Relaxed structures from a DFT study of Be on C's site next to interstitial H in C (Fd-3m)

They can include metastable forms, forms that only their symmetry keeps from distorting, and reference structures, such as a clean host or a free molecule. Many lattices were held, and may come from another functional. Learned potentials proposed many of the starting structures, and made any amorphous part.

A supercell with the defect (1 Be, 215 C and 1 H atoms, net moment 1 μB), relaxed in r2SCAN:
217
Lattice="0 0 10.6793 0 -10.6793 0 10.6793 0 0" pbc="T T T"
C 0.444 -10.235 0.447
C 7.568 -10.241 0.439
C 2.219 -8.452 0.444
C 9.345 -8.456 0.444
C 0.44 -6.671 0.445
C 3.997 -6.659 0.444
C 7.574 -6.664 0.447
C 2.22 -4.889 0.446
C 5.784 -4.892 0.445
C 9.345 -4.893 0.446
C 0.441 -3.118 0.447
C 4.004 -3.115 0.446
C 7.567 -3.116 0.444
C 5.784 -1.339 0.443
C 9.347 -1.338 0.445
C 5.858 -8.39 0.532
C 2.212 -1.35 0.451
C 3.925 -10.308 0.552
C 6.678 -9.35 1.341
C 10.233 -9.345 1.336
C 1.332 -7.563 1.335
C 4.896 -7.56 1.346
C 8.455 -7.566 1.335
C 3.112 -5.779 1.338
C 6.673 -5.783 1.335
C 10.232 -5.784 1.335
C 1.331 -4.004 1.337
C 4.894 -4.004 1.336
C 8.454 -4.005 1.335
C 3.112 -2.232 1.341
C 6.673 -2.226 1.334
C 10.233 -2.226 1.336
C 1.329 -0.447 1.34
C 8.455 -0.446 1.334
C 3.095 -9.357 1.355
C 4.875 -0.469 1.36
C 2.205 -10.231 2.247
C 5.781 -10.241 2.233
C 9.346 -10.236 2.226
C 0.442 -8.454 2.227
C 4.001 -8.457 2.232
C 7.577 -8.454 2.24
C 2.223 -6.674 2.225
C 5.785 -6.66 2.24
C 9.345 -6.673 2.227
C 0.443 -4.895 2.226
C 4.003 -4.892 2.227
C 7.566 -4.893 2.226
C 2.222 -3.118 2.229
C 5.785 -3.116 2.227
C 9.344 -3.115 2.226
C 4.005 -1.356 2.249
C 0.442 -1.336 2.228
C 7.564 -1.336 2.224
C 1.325 -9.346 3.126
C 4.893 -9.346 3.117
C 8.459 -9.347 3.12
C 3.113 -7.565 3.117
C 6.674 -7.565 3.117
C 10.233 -7.564 3.115
C 1.333 -5.785 3.115
C 4.893 -5.779 3.12
C 8.453 -5.785 3.114
C 3.113 -4.005 3.118
C 6.675 -4.005 3.114
C 10.233 -4.005 3.115
C 1.334 -2.225 3.117
C 4.892 -2.235 3.126
C 8.454 -2.225 3.114
C 3.111 -0.448 3.123
C 6.674 -0.447 3.117
C 10.233 -0.446 3.117
C 0.442 -10.234 4.011
C 4.003 -10.236 4.009
C 7.567 -10.236 4.006
C 2.222 -8.454 4.008
C 5.785 -8.455 4.007
C 9.348 -8.454 4.009
C 0.444 -6.674 4.005
C 4.003 -6.673 4.006
C 7.566 -6.673 4.006
C 2.223 -4.895 4.005
C 5.785 -4.892 4.006
C 9.345 -4.894 4.005
C 0.444 -3.115 4.006
C 4.005 -3.119 4.01
C 7.565 -3.115 4.004
C 2.223 -1.336 4.011
C 5.785 -1.338 4.008
C 9.345 -1.336 4.005
C 3.114 -9.344 4.896
C 6.676 -9.345 4.894
C 10.237 -9.346 4.897
C 1.333 -7.563 4.895
C 4.895 -7.563 4.894
C 8.455 -7.564 4.894
C 3.113 -5.782 4.893
C 6.675 -5.784 4.893
C 10.233 -5.784 4.894
C 1.334 -4.004 4.895
C 4.894 -4.005 4.892
C 8.455 -4.005 4.893
C 3.114 -2.225 4.897
C 6.677 -2.227 4.893
C 10.235 -2.225 4.895
C 1.335 -0.445 4.899
C 4.895 -0.446 4.896
C 8.458 -0.447 4.894
C 2.227 -10.234 5.788
C 5.787 -10.236 5.783
C 9.351 -10.234 5.781
C 0.447 -8.453 5.787
C 4.005 -8.453 5.784
C 7.568 -8.455 5.782
C 2.222 -6.672 5.782
C 5.785 -6.671 5.78
C 9.345 -6.674 5.784
C 0.444 -4.893 5.784
C 4.005 -4.887 5.777
C 7.566 -4.895 5.783
C 2.225 -3.112 5.786
C 5.786 -3.12 5.779
C 9.346 -3.115 5.784
C 0.447 -1.334 5.787
C 4.007 -1.336 5.785
C 7.568 -1.337 5.781
C 1.338 -9.344 6.677
C 4.897 -9.344 6.673
C 8.466 -9.347 6.664
C 3.114 -7.558 6.668
C 6.675 -7.563 6.671
C 10.234 -7.564 6.674
C 1.333 -5.782 6.673
C 4.893 -5.768 6.659
C 8.455 -5.785 6.673
C 3.113 -4 6.672
C 6.677 -4.005 6.671
C 10.235 -4.004 6.674
C 1.336 -2.223 6.676
C 4.899 -2.235 6.664
C 8.457 -2.225 6.673
C 3.119 -0.444 6.678
C 6.681 -0.449 6.667
C 10.239 -0.445 6.675
C 7.585 -10.232 7.543
C 4.003 -6.642 7.534
C 5.788 -1.355 7.546
C 0.449 -10.233 7.567
C 4.019 -10.238 7.569
C 5.784 -8.454 7.558
C 9.347 -8.455 7.562
C 2.227 -8.449 7.566
C 0.442 -6.672 7.562
C 7.565 -6.675 7.563
C 2.221 -4.886 7.56
C 5.786 -4.89 7.56
C 9.345 -4.895 7.563
C 0.446 -3.112 7.564
C 4.006 -3.114 7.562
C 7.569 -3.118 7.562
C 2.229 -1.332 7.568
C 9.35 -1.335 7.563
C 6.694 -9.362 8.43
C 4.879 -7.514 8.404
C 3.107 -5.768 8.447
C 6.681 -2.233 8.45
C 4.918 -0.47 8.433
C 8.462 -0.448 8.45
C 3.126 -9.35 8.463
C 10.236 -9.344 8.455
C 1.329 -7.558 8.454
C 8.454 -7.566 8.453
C 6.676 -5.78 8.451
C 10.232 -5.783 8.453
C 1.332 -4 8.453
C 4.895 -4.002 8.452
C 8.457 -4.006 8.452
C 3.117 -2.224 8.456
C 10.237 -2.225 8.454
C 1.34 -0.443 8.458
C 5.878 -10.311 9.259
C 9.347 -10.236 9.343
C 0.444 -8.453 9.344
C 7.566 -8.461 9.34
C 3.932 -8.318 9.27
C 5.782 -6.662 9.336
C 9.344 -6.675 9.343
C 2.194 -6.641 9.342
C 0.437 -4.887 9.345
C 4.002 -4.887 9.341
C 7.567 -4.893 9.343
C 2.223 -3.113 9.345
C 5.787 -3.116 9.342
C 9.35 -3.118 9.345
C 7.586 -1.356 9.344
C 0.447 -1.335 9.347
C 4.011 -1.337 9.346
C 2.232 -10.235 9.358
H 4.69 -8.361 10.061
C 1.334 -9.343 10.237
C 8.454 -9.347 10.233
C 6.677 -7.566 10.232
C 10.233 -7.564 10.235
C 3.065 -7.512 10.219
C 1.319 -5.768 10.233
C 4.892 -5.777 10.232
C 8.457 -5.782 10.232
C 3.112 -4.002 10.235
C 6.675 -4.005 10.233
C 10.232 -4.004 10.233
C 1.328 -2.232 10.236
C 4.896 -2.227 10.235
C 8.465 -2.235 10.231
C 6.698 -0.47 10.211
C 10.235 -0.445 10.235
Be 4.931 -9.561 10.258
C 3.104 -0.462 10.251

A supercell with the defect (1 Be, 95 C and 1 H atoms, net moment 1 μB), relaxed in r2SCAN:
97
Lattice="-7.1196 3.5598 3.5598 -7.1196 -5.3397 1.7799 0 1.7799 8.8994" pbc="T T T"
C -4.005 -2.224 1.337
C -2.224 -0.445 1.332
C -4.897 -3.106 2.227
C -3.115 -1.334 2.226
C -4.893 0.443 2.229
C -1.338 0.445 2.225
C -7.565 -4.003 3.115
C -5.789 -2.221 3.116
C -7.568 -0.444 3.115
C -4.001 -0.444 3.119
C -5.782 1.334 3.115
C -2.225 1.335 3.115
C -10.237 -3.116 4.005
C -6.683 -3.105 4.007
C -8.46 -1.33 4.007
C -4.896 -1.331 4.009
C -6.677 0.446 4.006
C -3.107 0.443 4.013
C -8.461 2.224 4.003
C -4.895 2.225 4.008
C -11.125 -2.223 4.891
C -7.571 -2.221 4.894
C -4.006 -2.223 4.896
C -2.218 -0.457 4.892
C -9.35 -0.439 4.889
C -5.786 -0.444 4.897
C -7.566 1.338 4.891
C -4 1.329 4.904
C -5.783 3.12 4.898
C -1.231 0.356 5.703
C -3.188 2.343 5.718
C -8.463 -3.113 5.782
C -13.783 -1.334 5.797
C -10.238 -1.309 5.762
C -6.679 -1.336 5.787
C -8.455 0.446 5.781
C -4.895 0.439 5.797
C -6.675 2.225 5.783
C -9.361 -2.176 6.629
C -7.558 -4.015 6.666
C -5.797 -2.236 6.677
C -4.033 -0.474 6.697
C -11.128 -0.432 6.668
C -7.563 -0.44 6.673
Be -2.19 1.15 6.745
C -9.344 1.332 6.669
C -5.786 1.337 6.676
C -7.563 3.115 6.671
C -6.662 4.006 7.548
C -6.677 -3.123 7.563
C -4.917 -1.357 7.563
C -12.036 -1.306 7.564
C -8.456 -1.322 7.559
C -6.672 0.443 7.564
C -3.202 0.36 7.636
C -10.237 0.45 7.563
C -8.45 2.21 7.554
C -4.896 2.224 7.56
H -9.483 -3.012 8.229
C -11.168 -2.179 8.44
C -12.91 -0.43 8.446
C -7.548 -2.213 8.463
C -9.345 -0.439 8.452
C -5.782 -0.442 8.458
C -7.56 1.331 8.454
C -4.021 1.322 8.466
C -5.782 3.114 8.452
C -10.239 -1.326 9.343
C -6.662 -1.319 9.345
C -12.019 0.447 9.344
C -8.456 0.446 9.346
C -6.653 2.203 9.345
C -3.116 2.22 9.34
C -8.37 -3.06 9.401
C -4.904 0.448 9.358
C -10.238 2.221 9.351
C -9.34 -2.223 10.236
C -5.782 -2.223 10.235
C -11.125 -0.443 10.234
C -7.565 -0.443 10.236
C -9.345 1.334 10.235
C -5.782 1.327 10.242
C -7.546 3.095 10.222
C -4.002 3.113 10.232
C -12.013 -1.338 11.123
C -8.456 -1.325 11.133
C -10.238 0.444 11.126
C -6.68 0.449 11.132
C -8.459 2.221 11.124
C -6.667 4 11.124
C -12.905 -0.449 12.013
C -9.347 -0.442 12.016
C -11.129 1.328 12.016
C -9.367 3.096 12.028
C -7.552 4.899 12.02
C -12.017 0.442 12.904
C -10.234 2.213 12.915

A supercell with the defect (1 Be, 215 C and 1 H atoms, net moment 1 μB), relaxed in PBEsol:
217
Lattice="0 0 10.6793 0 -10.6793 0 10.6793 0 0" pbc="T T T"
C 0.444 -10.235 0.446
C 7.566 -10.24 0.439
C 2.22 -8.452 0.444
C 9.344 -8.456 0.444
C 0.441 -6.672 0.445
C 3.997 -6.659 0.446
C 7.573 -6.665 0.447
C 2.22 -4.889 0.446
C 5.785 -4.892 0.445
C 9.345 -4.893 0.446
C 0.441 -3.117 0.447
C 4.004 -3.115 0.446
C 7.566 -3.116 0.444
C 5.784 -1.337 0.443
C 9.346 -1.337 0.444
C 5.848 -8.394 0.528
C 2.213 -1.35 0.452
C 3.921 -10.314 0.557
C 6.677 -9.349 1.341
C 10.233 -9.345 1.335
C 1.332 -7.563 1.335
C 8.454 -7.567 1.334
C 3.111 -5.779 1.338
C 6.673 -5.783 1.335
C 10.232 -5.784 1.335
C 1.331 -4.004 1.337
C 4.894 -4.004 1.336
C 8.454 -4.005 1.334
C 3.112 -2.231 1.341
C 6.673 -2.226 1.334
C 10.233 -2.226 1.336
C 1.33 -0.446 1.339
C 8.454 -0.446 1.333
C 3.096 -9.354 1.355
C 4.897 -7.556 1.351
C 4.877 -0.468 1.358
C 2.205 -10.232 2.247
C 5.781 -10.24 2.233
C 9.345 -10.236 2.225
C 0.442 -8.454 2.227
C 4.001 -8.456 2.233
C 7.576 -8.456 2.239
C 2.223 -6.674 2.226
C 5.784 -6.66 2.241
C 9.344 -6.674 2.227
C 0.443 -4.895 2.226
C 4.003 -4.892 2.228
C 7.566 -4.893 2.226
C 2.222 -3.118 2.229
C 5.785 -3.116 2.226
C 9.344 -3.115 2.225
C 4.004 -1.357 2.25
C 0.442 -1.336 2.228
C 7.564 -1.336 2.223
C 1.325 -9.345 3.126
C 4.893 -9.346 3.117
C 8.459 -9.347 3.12
C 3.113 -7.564 3.118
C 6.674 -7.565 3.117
C 10.233 -7.565 3.115
C 1.333 -5.785 3.115
C 4.894 -5.778 3.121
C 8.453 -5.786 3.113
C 3.113 -4.005 3.118
C 6.675 -4.005 3.114
C 10.233 -4.005 3.114
C 1.334 -2.225 3.116
C 4.893 -2.235 3.126
C 8.454 -2.225 3.114
C 3.111 -0.448 3.122
C 6.674 -0.447 3.116
C 10.233 -0.446 3.116
C 0.441 -10.234 4.011
C 4.004 -10.236 4.009
C 7.567 -10.236 4.006
C 2.222 -8.454 4.008
C 5.785 -8.455 4.007
C 9.348 -8.454 4.008
C 0.444 -6.674 4.005
C 4.003 -6.673 4.007
C 7.566 -6.673 4.006
C 2.223 -4.895 4.005
C 5.785 -4.892 4.006
C 9.345 -4.894 4.005
C 0.444 -3.115 4.006
C 4.005 -3.119 4.01
C 7.566 -3.115 4.003
C 2.223 -1.336 4.011
C 5.785 -1.339 4.008
C 9.345 -1.336 4.004
C 3.114 -9.344 4.896
C 6.676 -9.345 4.894
C 10.237 -9.346 4.897
C 1.333 -7.563 4.895
C 4.894 -7.563 4.894
C 8.455 -7.565 4.894
C 3.113 -5.783 4.894
C 6.675 -5.784 4.892
C 10.233 -5.785 4.894
C 1.334 -4.004 4.895
C 4.895 -4.005 4.892
C 8.455 -4.005 4.893
C 3.114 -2.225 4.896
C 6.677 -2.227 4.893
C 10.235 -2.225 4.895
C 1.334 -0.445 4.898
C 4.895 -0.446 4.895
C 8.457 -0.447 4.893
C 2.227 -10.234 5.788
C 5.787 -10.236 5.783
C 9.351 -10.234 5.781
C 0.447 -8.453 5.787
C 4.005 -8.454 5.784
C 7.568 -8.455 5.782
C 2.222 -6.672 5.782
C 5.785 -6.671 5.781
C 9.345 -6.674 5.784
C 0.444 -4.893 5.784
C 4.005 -4.887 5.777
C 7.566 -4.896 5.783
C 2.225 -3.113 5.786
C 5.786 -3.12 5.778
C 9.346 -3.115 5.784
C 0.447 -1.334 5.787
C 4.007 -1.337 5.785
C 7.569 -1.338 5.781
C 1.337 -9.344 6.676
C 4.897 -9.344 6.672
C 8.465 -9.347 6.664
C 3.114 -7.559 6.668
C 6.675 -7.564 6.67
C 10.234 -7.564 6.674
C 1.333 -5.783 6.673
C 4.893 -5.769 6.659
C 8.455 -5.785 6.673
C 3.113 -4.001 6.672
C 6.677 -4.005 6.671
C 10.235 -4.004 6.673
C 1.336 -2.223 6.675
C 4.899 -2.236 6.663
C 8.457 -2.226 6.673
C 3.118 -0.444 6.677
C 6.68 -0.45 6.666
C 10.238 -0.445 6.674
C 7.584 -10.232 7.543
C 4.003 -6.644 7.535
C 5.788 -1.356 7.544
C 0.449 -10.234 7.567
C 4.019 -10.239 7.568
C 2.228 -8.451 7.566
C 5.784 -8.454 7.558
C 9.347 -8.455 7.562
C 0.443 -6.673 7.562
C 7.565 -6.676 7.563
C 2.221 -4.887 7.561
C 5.786 -4.89 7.56
C 9.345 -4.895 7.563
C 0.446 -3.112 7.564
C 4.006 -3.115 7.561
C 7.569 -3.119 7.561
C 2.229 -1.333 7.568
C 9.35 -1.336 7.563
C 6.693 -9.361 8.43
C 4.881 -7.518 8.406
C 3.108 -5.77 8.447
C 6.681 -2.233 8.449
C 4.918 -0.472 8.43
C 8.461 -0.448 8.45
C 3.125 -9.351 8.461
C 10.236 -9.344 8.454
C 1.33 -7.559 8.454
C 8.454 -7.567 8.453
C 6.676 -5.78 8.451
C 10.233 -5.784 8.453
C 1.332 -4.001 8.453
C 4.895 -4.003 8.452
C 8.457 -4.006 8.452
C 3.117 -2.225 8.455
C 10.237 -2.225 8.453
C 1.339 -0.444 8.457
C 5.875 -10.315 9.256
C 9.347 -10.236 9.343
C 0.444 -8.454 9.344
C 7.564 -8.461 9.34
C 3.938 -8.329 9.275
C 5.783 -6.663 9.337
C 9.344 -6.675 9.343
C 2.196 -6.643 9.342
C 0.438 -4.888 9.344
C 4.002 -4.888 9.341
C 7.567 -4.893 9.343
C 2.224 -3.114 9.345
C 5.787 -3.116 9.342
C 9.35 -3.119 9.344
C 7.585 -1.356 9.344
C 0.447 -1.335 9.346
C 4.011 -1.337 9.345
C 2.232 -10.235 9.356
H 4.72 -8.318 10.104
Be 4.918 -9.539 10.243
C 1.335 -9.343 10.236
C 8.453 -9.347 10.232
C 6.678 -7.564 10.233
C 10.232 -7.564 10.234
C 3.067 -7.515 10.221
C 1.32 -5.769 10.233
C 4.892 -5.778 10.232
C 8.457 -5.782 10.232
C 3.113 -4.002 10.235
C 6.675 -4.005 10.233
C 10.232 -4.005 10.232
C 1.328 -2.231 10.235
C 4.896 -2.227 10.235
C 8.465 -2.235 10.231
C 3.107 -0.46 10.247
C 6.695 -0.469 10.211
C 10.235 -0.445 10.235

A supercell with the defect (1 Be, 215 C and 1 H atoms, net moment 1 μB), relaxed in RPBE:
217
Lattice="0 0 10.6793 0 -10.6793 0 10.6793 0 0" pbc="T T T"
C 0.444 -10.235 0.447
C 7.567 -10.24 0.439
C 2.22 -8.452 0.444
C 9.344 -8.456 0.444
C 0.44 -6.672 0.445
C 3.997 -6.66 0.446
C 7.573 -6.665 0.447
C 2.22 -4.889 0.446
C 5.784 -4.892 0.445
C 9.345 -4.893 0.446
C 0.441 -3.117 0.447
C 4.004 -3.115 0.446
C 7.566 -3.116 0.444
C 5.784 -1.337 0.443
C 9.347 -1.337 0.445
C 5.851 -8.396 0.528
C 2.213 -1.35 0.452
C 3.923 -10.311 0.555
C 6.678 -9.349 1.342
C 10.233 -9.345 1.336
C 1.331 -7.563 1.336
C 4.896 -7.558 1.348
C 8.454 -7.567 1.334
C 3.111 -5.779 1.338
C 6.673 -5.784 1.335
C 10.231 -5.784 1.335
C 1.332 -4.004 1.337
C 4.894 -4.004 1.336
C 8.454 -4.005 1.334
C 3.112 -2.231 1.341
C 6.673 -2.225 1.334
C 10.233 -2.226 1.336
C 1.33 -0.447 1.34
C 8.454 -0.446 1.333
C 3.096 -9.355 1.355
C 4.877 -0.467 1.358
C 2.205 -10.232 2.247
C 5.781 -10.24 2.233
C 9.345 -10.236 2.226
C 0.442 -8.454 2.227
C 4.001 -8.456 2.233
C 7.576 -8.456 2.239
C 2.223 -6.674 2.226
C 5.784 -6.661 2.24
C 9.345 -6.674 2.227
C 0.443 -4.895 2.226
C 4.003 -4.892 2.228
C 7.565 -4.893 2.226
C 2.222 -3.118 2.229
C 5.785 -3.116 2.226
C 9.344 -3.115 2.225
C 4.004 -1.356 2.249
C 0.442 -1.336 2.228
C 7.564 -1.336 2.224
C 1.325 -9.345 3.126
C 4.893 -9.346 3.117
C 8.459 -9.347 3.12
C 3.113 -7.564 3.117
C 6.674 -7.565 3.117
C 10.233 -7.565 3.115
C 1.333 -5.785 3.115
C 4.893 -5.779 3.12
C 8.453 -5.786 3.113
C 3.113 -4.005 3.118
C 6.675 -4.005 3.114
C 10.233 -4.005 3.115
C 1.334 -2.225 3.117
C 4.893 -2.235 3.126
C 8.454 -2.225 3.114
C 3.111 -0.448 3.123
C 6.674 -0.447 3.117
C 10.233 -0.446 3.117
C 0.442 -10.234 4.011
C 4.004 -10.236 4.009
C 7.567 -10.236 4.006
C 2.222 -8.454 4.008
C 5.785 -8.455 4.007
C 9.348 -8.454 4.009
C 0.444 -6.674 4.005
C 4.003 -6.673 4.006
C 7.566 -6.673 4.006
C 2.223 -4.895 4.005
C 5.785 -4.892 4.006
C 9.345 -4.894 4.005
C 0.444 -3.115 4.006
C 4.005 -3.119 4.01
C 7.566 -3.115 4.003
C 2.223 -1.336 4.011
C 5.786 -1.338 4.008
C 9.345 -1.336 4.004
C 3.114 -9.344 4.896
C 6.676 -9.345 4.894
C 10.237 -9.346 4.897
C 1.333 -7.563 4.895
C 4.895 -7.563 4.894
C 8.455 -7.564 4.894
C 3.113 -5.782 4.894
C 6.675 -5.784 4.892
C 10.233 -5.785 4.894
C 1.334 -4.004 4.895
C 4.895 -4.005 4.892
C 8.455 -4.005 4.893
C 3.114 -2.225 4.896
C 6.677 -2.227 4.893
C 10.235 -2.225 4.895
C 1.334 -0.445 4.898
C 4.895 -0.446 4.895
C 8.458 -0.447 4.894
C 2.227 -10.234 5.788
C 5.787 -10.236 5.783
C 9.351 -10.234 5.781
C 0.447 -8.453 5.787
C 4.005 -8.454 5.784
C 7.568 -8.455 5.782
C 2.222 -6.672 5.782
C 5.785 -6.671 5.78
C 9.345 -6.674 5.784
C 0.444 -4.893 5.784
C 4.005 -4.887 5.777
C 7.566 -4.896 5.783
C 2.225 -3.112 5.786
C 5.786 -3.12 5.778
C 9.346 -3.115 5.784
C 0.447 -1.334 5.787
C 4.007 -1.337 5.785
C 7.569 -1.337 5.781
C 1.337 -9.344 6.677
C 4.897 -9.344 6.672
C 8.466 -9.347 6.664
C 3.114 -7.559 6.668
C 6.675 -7.563 6.67
C 10.234 -7.564 6.674
C 1.333 -5.782 6.673
C 4.893 -5.769 6.659
C 8.455 -5.785 6.673
C 3.113 -4.001 6.672
C 6.677 -4.005 6.671
C 10.235 -4.004 6.674
C 1.336 -2.223 6.675
C 4.899 -2.235 6.664
C 8.457 -2.226 6.673
C 3.119 -0.444 6.677
C 6.68 -0.449 6.667
C 10.239 -0.445 6.674
C 7.584 -10.232 7.543
C 4.003 -6.643 7.535
C 5.788 -1.355 7.545
C 0.449 -10.233 7.567
C 4.019 -10.238 7.568
C 2.228 -8.45 7.566
C 5.784 -8.454 7.558
C 9.347 -8.455 7.562
C 0.443 -6.673 7.562
C 7.565 -6.675 7.563
C 2.221 -4.886 7.561
C 5.786 -4.89 7.56
C 9.345 -4.895 7.563
C 0.446 -3.112 7.564
C 4.006 -3.114 7.562
C 7.569 -3.118 7.561
C 2.229 -1.333 7.568
C 9.35 -1.336 7.563
C 6.693 -9.361 8.43
C 4.881 -7.517 8.405
C 3.108 -5.769 8.447
C 6.681 -2.233 8.449
C 4.917 -0.471 8.431
C 8.462 -0.448 8.45
C 3.126 -9.351 8.462
C 10.236 -9.344 8.454
C 1.329 -7.559 8.454
C 8.454 -7.567 8.453
C 6.676 -5.78 8.451
C 10.232 -5.784 8.453
C 1.332 -4.001 8.453
C 4.895 -4.002 8.452
C 8.457 -4.006 8.452
C 3.117 -2.225 8.456
C 10.237 -2.225 8.453
C 1.34 -0.443 8.458
C 5.875 -10.312 9.258
C 9.347 -10.236 9.343
C 0.444 -8.454 9.344
C 7.565 -8.461 9.34
C 3.936 -8.326 9.274
C 5.783 -6.663 9.337
C 9.344 -6.675 9.343
C 2.195 -6.642 9.342
C 0.438 -4.887 9.344
C 4.002 -4.888 9.341
C 7.566 -4.893 9.343
C 2.224 -3.113 9.345
C 5.787 -3.116 9.342
C 9.35 -3.118 9.344
C 7.586 -1.355 9.344
C 0.447 -1.335 9.346
C 4.011 -1.336 9.346
C 2.232 -10.235 9.357
H 4.705 -8.337 10.084
C 1.335 -9.343 10.236
C 8.454 -9.347 10.232
C 6.677 -7.566 10.233
C 10.232 -7.564 10.234
C 3.066 -7.514 10.221
C 1.319 -5.768 10.233
C 4.892 -5.778 10.232
C 8.456 -5.782 10.232
C 3.113 -4.002 10.235
C 6.675 -4.005 10.233
C 10.232 -4.005 10.233
C 1.328 -2.231 10.236
C 4.896 -2.226 10.235
C 8.465 -2.235 10.231
C 3.106 -0.46 10.248
C 6.696 -0.469 10.212
C 10.235 -0.445 10.235
Be 4.925 -9.546 10.251
